DFT results

compound & space group & functional & remark & highest optical phonon frequency at Γ [1/cm] \\
\hline
Li2NbBiO6 & R-3 & MACE-MPA-0 (machine-learned potential) & without LO-TO splitting & 711 \\
indium gallium aluminum arsenide (InGa$_{2}$Al$_{2}$As$_{5}$) & Imm2 & DFT (LDA) & without LO-TO splitting & 380 \\
scandium copper aluminum oxide (ScCu$_{2}$AlO$_{4}$) & C2/m & DFT (PBEsol) & without LO-TO splitting & 721 \\
Bi$_{3}$SbSe$_{2}$Te$_{4}$ & Pm & MACE-MPA-0+D3(BJ) (machine-learned potential) & without LO-TO splitting & 174 \\
CHf$_{3}$N$_{2}$ & Immm & PET-MAD-S 1.6 (machine-learned potential) & without LO-TO splitting & 598 \\
As$_{3}$NSi$_{3}$ & P6$_{3}$/m & DFT (PBEsol) & without LO-TO splitting & 832 \\
PdNi3 & Pmmm & MEAM (force field) & without LO-TO splitting & 285 \\
WRuO4 & Cmmm & PET-OMAD-S (machine-learned potential) & without LO-TO splitting & 754 \\
tungsten molybdenum silicide (WMoSi$_{4}$) & P2$_{1}$/m & PET-OMat-S (machine-learned potential) & without LO-TO splitting & 428 \\
Pt-Ni-Al compound PtNiAl$_{3}$ & P3m1 & r2SCAN+rVV10 & without LO-TO splitting & 391 \\
Cu-Zn-Al compound CuZnAl$_{4}$ & I422 & PET-MAD-S 1.6 (machine-learned potential) & without LO-TO splitting & 330 \\
W-Mo compound W$_{2}$Mo$_{5}$ & C2/m & EAM (force field) & without LO-TO splitting & 269 \\
Ge4SSeTe2 & Cm & DFT (PBEsol) & without LO-TO splitting & 237 \\
BaS$_{3}$Se & P2$_{1}$/m & PET-OMat-S (machine-learned potential) & without LO-TO splitting & 381 \\
lithium gallium aluminum oxide (Li$_{2}$GaAlO$_{4}$) & C2/m & DFT (PBEsol) & without LO-TO splitting & 632 \\
rubidium potassium hydride (RbKH$_{2}$) & R$\bar{3}$m & PET-OMAD-S (machine-learned potential) & without LO-TO splitting & 656 \\
Pd4GeSi & C2/m & PET-OMAD-S (machine-learned potential) & doubtful; without LO-TO splitting & 342 \\
Bi$_{2}$Cl$_{2}$IP & Pmn2$_{1}$ & SevenNet-l3i5+D3(BJ) (machine-learned potential) & without LO-TO splitting & 299 \\
Mn-Ni compound MnNi$_{4}$ & I4/mmm & PET-OMat-S (machine-learned potential) & without LO-TO splitting & 282 \\
Cd4HgTe5 & I-4 & Stillinger-Weber (force field) & without LO-TO splitting & 200 \\
scandium indium nitride (Sc$_{4}$InN$_{5}$) & I4/mmm & PET-OMAD-S (machine-learned potential) & without LO-TO splitting & 630 \\
Ca2AgZn & Amm2 & DFT (PBEsol) & without LO-TO splitting & 178 \\
gallium aluminum phosphide (Ga$_{4}$AlP$_{5}$) & R3m & DFT (PBEsol) & without LO-TO splitting & 450 \\
Ag-Cd-In compound AgCdIn & Fmmm & SevenNet-l3i5 (machine-learned potential) & without LO-TO splitting & 145 \\